Compound & Symmetry & Theory & Result & experiment \\
\hline
IrOs$_{4}$WSc$_{2}$B$_{2}$ & P4/mbm, #127 & DFT-PBEsol & ρ 15.42 g/cc; E$_{compound}$ − E$_{competing}$ phases 43 meV atom⁻¹; total DOS at the Fermi energy 0.42 per eV per atom & - \\
Mg6As & Pmmn & DFT (r2SCAN) & ρ 2.27 g/cc; E$_{compound}$ − E$_{competing}$ phases 51 meV atom⁻¹; atomization energy per atom 2.11 eV/atom; total DOS at the Fermi energy 0.29 per eV per atom & - \\
Nb$_{5}$ZrC$_{5}$ & C2/m, #12 & DFT (r2SCAN) & ρ 7.47 g/cc; E$_{compound}$ − E$_{competing}$ phases 49 meV atom⁻¹; atomization energy per atom 7.61 eV/atom; total DOS at the Fermi energy 0.33 per eV per atom & - \\
TiMn2Rh & P4/mmm & DFT (r2SCAN) & ρ 7.54 g/cc; E$_{compound}$ − E$_{competing}$ phases 35 meV atom⁻¹; atomization energy per atom 4.57 eV/atom; total DOS at the Fermi energy 0.55 per eV per atom & - \\
layered MoLiO$_{2}$ & R$\bar{3}$m, #166 & hybrid DFT (HSE06) & ρ 6.38 g/cc; E$_{compound}$ − E$_{competing}$ phases 132 meV atom⁻¹ & - \\
Au$_{2}$VN & C2/m, #12 & DFT (r2SCAN) & ρ 14.11 g/cc; E$_{compound}$ − E$_{competing}$ phases 81 meV atom⁻¹; atomization energy per atom 4.67 eV/atom; total DOS at the Fermi energy 0.27 per eV per atom & - \\
RuTiO$_{4}$ & I4$_{1}$md, #109 & DFT (r2SCAN) & ρ 5.59 g/cc; atomization energy per atom 5.94 eV/atom; total DOS at the Fermi energy 0.083 per eV per atom & - \\
Rh$_{2}$Fe$_{2}$YLaGeSi$_{3}$ & P4mm, #99 & DFT (r2SCAN) & ρ 6.87 g/cc; E$_{compound}$ − E$_{competing}$ phases 37 meV atom⁻¹; atomization energy per atom 5.44 eV/atom; total DOS at the Fermi energy 0.32 per eV per atom & - \\
PdBaAs$_{2}$ & Cmcm, #63 & DFT (r2SCAN) & ρ 6.92 g/cc; atomization energy per atom 3.89 eV/atom; total DOS at the Fermi energy 0.299 per eV per atom & - \\
Nd$_{2}$Tb$_{4}$O$_{10}$ & C2/m, #12 & DFT (r2SCAN) & ρ 7.93 g/cc; E$_{compound}$ − E$_{competing}$ phases 49 meV atom⁻¹ & - \\
MnRhO$_{5}$Se & Pna2$_{1}$, #33 & r2SCAN+U+rVV10 & ρ 6.11 g/cc; E$_{compound}$ − E$_{competing}$ phases 105 meV atom⁻¹ & - \\
AuTi$_{2}$Mg & Pm, #6 & DFT (r2SCAN) & ρ 7.55 g/cc; E$_{compound}$ − E$_{competing}$ phases 56 meV atom⁻¹; atomization energy per atom 3.97 eV/atom; total DOS at the Fermi energy 0.68 per eV per atom & - \\
AgSn2Bi3 & P4/mmm & r2SCAN+rVV10 & ρ 8.97 g/cc; E$_{compound}$ − E$_{competing}$ phases 184 meV atom⁻¹; atomization energy per atom 2.77 eV/atom; total DOS at the Fermi energy 0.49 per eV per atom & - \\
Fe$_{4}$N & Cmce, #64 & DFT-PBEsol & ρ 7.89 g/cc; E$_{compound}$ − E$_{competing}$ phases 38 meV atom⁻¹; total DOS at the Fermi energy 1.05 per eV per atom & Fe4N (roaldite, γ', Pm-3m): density = 7.21 g/cm³ \\
IrAcBaLiO$_{6}$ & F$\bar{4}$3m, #216 & DFT (r2SCAN) & ρ 8.54 g/cc; E$_{compound}$ − E$_{competing}$ phases -28 meV atom⁻¹; atomization energy per atom 5.45 eV/atom & - \\
Co$_{4}$Y$_{3}$CaC$_{4}$ & P$\bar{4}$2m, #111 & DFT (r2SCAN) & ρ 5.30 g/cc; E$_{compound}$ − E$_{competing}$ phases 57 meV atom⁻¹; atomization energy per atom 5.58 eV/atom; total DOS at the Fermi energy 0.31 per eV per atom & - \\
Zn$_{2}$Cu$_{18}$O$_{15}$ & I4$_{1}$/a, #88 & r2SCAN+rVV10 & ρ 6.07 g/cc; E$_{compound}$ − E$_{competing}$ phases 57 meV atom⁻¹; atomization energy per atom 4.17 eV/atom & - \\
VYLiO$_{4}$ & Pmc2$_{1}$, #26 & r2SCAN+U & ρ 4.84 g/cc; E$_{compound}$ − E$_{competing}$ phases 122 meV atom⁻¹ & - \\
CrInO$_{4}$ & Cmcm, #63 & r2SCAN+U & ρ 4.86 g/cc; E$_{compound}$ − E$_{competing}$ phases 73 meV atom⁻¹ & - \\
L21 VRu$_{2}$Si & - & DFT (r2SCAN) & ρ 9.11 g/cc; E$_{compound}$ − E$_{competing}$ phases -76 meV atom⁻¹; atomization energy per atom 6.13 eV/atom; total DOS at the Fermi energy 0.51 per eV per atom & - \\
GaCuMn$_{2}$ & P4/mmm, #123 & DFT (r2SCAN) & ρ 7.34 g/cc; atomization energy per atom 3.44 eV/atom; total DOS at the Fermi energy 0.279 per eV per atom & - \\
InRuO3 & Pnma & r2SCAN+rVV10 & ρ 7.94 g/cc; E$_{compound}$ − E$_{competing}$ phases 148 meV atom⁻¹; atomization energy per atom 4.94 eV/atom; total DOS at the Fermi energy 0.10 per eV per atom & - \\
TaSiN$_{3}$ & C2/c, #15 & DFT (r2SCAN) & ρ 7.76 g/cc; E$_{compound}$ − E$_{competing}$ phases 136 meV atom⁻¹; atomization energy per atom 6.54 eV/atom & - \\
Cr$_{3}$TiEuAs$_{5}$ & P6$_{3}$mc, #186 & DFT (r2SCAN) & ρ 6.22 g/cc; E$_{compound}$ − E$_{competing}$ phases 145 meV atom⁻¹; atomization energy per atom 3.76 eV/atom; total DOS at the Fermi energy 0.43 per eV per atom & - \\